Simulation summary

intermetallic Fe3Ga2 (space group R-3m, #166), tin on the gallium site (SnGa), 1-in-14 replacement; SevenNet-0 (machine-learned potential); ΔE_sub: 0.86 eV
Hf3S3Se2Te (space group P3m1, #156), arsenic on the tellurium site (AsTe), 1-in-4 replacement; r2SCAN+D3(BJ) (remark: doubtful); ΔE_sub: 1.01 eV
CuNa5O2Te (space group P4/mmm, #123), antimony on the tellurium site (SbTe), 1-in-4 replacement; N12 (remark: doubtful: it includes the strain energy of another functional's geometry); ΔE_sub: 2.33 eV
SnSi5Ge6 (space group P2, #3), phosphorus on the germanium site (PGe) (next to 3 Si and 1 Sn), 1-in-12 replacement; DFT-PBEsol (remark: doubtful); ΔE_sub: 0.22 eV
TiZnSiO5 (space group Cc, #9), cadmium on the zinc site (CdZn), 1-in-4 replacement; DFT (r2SCAN); ΔE_sub: 0.54 eV
PtSi4P4 (space group P1, #1), germanium on the silicon site (GeSi) (site 4 of 4), 1-in-16 replacement; DFT (r2SCAN); ΔE_sub: 0.39 eV
intermetallic V2Au3 (space group P4/nmm, #129), palladium on the gold site (Pd_{Au}) (site 2 of 3), 1-in-24 replacement; MACE-MPA-0 (machine-learned potential) (remark: not the ground state); ΔE_sub: -0.45 eV
fluorite-type Al2Pt, manganese on the platinum site (MnPt), 1-in-8 replacement; DFT (r2SCAN); ΔE_sub: 3.55 eV
Cs2LiBiCl6 (space group Fm-3m), Pb substituting for Bi, 1 in 4; vdW-DF3-opt2 (remark: doubtful: it includes the strain energy of another functional's geometry); ΔE_sub: 0.92 eV
strontium zirconium titanium oxide (Sr2ZrTiO6) (space group C2/m, #12), rubidium on the strontium site (RbSr), 1-in-6 replacement; MACE-MPA-0 (machine-learned potential); ΔE_sub: 4.03 eV
SrWO4 (space group C2/c), Sc substituting for Sr, 1 in 4; DFT-PBEsol (remark: doubtful: it relaxed to a cell whose proportions differ from the given one's by over 8%); ΔE_sub: 1.75 eV
barium tin oxide (Ba3Sn2O7) (space group I4/mmm, #139), lead on the tin site (PbSn), 1-in-4 replacement; MACE-MPA-0 (machine-learned potential); ΔE_sub: 2.56 eV
lanthanum tantalum oxide (LaTaO4) (space group Cmc21, #36), gold on the tantalum site (AuTa), 1-in-4 replacement; DFT-PBEsol; ΔE_sub: 11.12 eV
Ga7InTe3Se5 (space group P3m1, #156), sulfur on the selenium site (SSe) (site 3 of 5), 1-in-15 replacement; rVV10; ΔE_sub: -0.22 eV
AuBa2O2Br (space group R-3m, #166), tellurium on the bromine site (TeBr), 1-in-4 replacement; hybrid DFT (HSE06) (remark: doubtful: it includes the strain energy of another functional's geometry); ΔE_sub: 3.40 eV
α-P3N5 (space group C2/c), Si substituting for N (site 3 of 3), 1 in 30; PET-OMat-S (machine-learned potential); ΔE_sub: 4.94 eV